Simulation summary

| Formula | Symmetry | Theory | Volume [Å^3/atom] |
|---|---|---|---|
| triclinic C7H15B10CoS2 | P-1, no. 2 | r2SCAN+rVV10 | 10.1 |
| cubic Li15Au4 | I-43d, no. 220 | r²SCAN | 16.4 |